Simulation summary

r2SCAN with HSE06 band edges gives H in an interstitial position in CdGa4P4S in R3m, #160 (at the allowed chemical potentials that minimize its formation energy) an E_form at the VBM (q = +1) of 0.81 eV and an E_form at the VBM (q = -1) of 3.42 eV.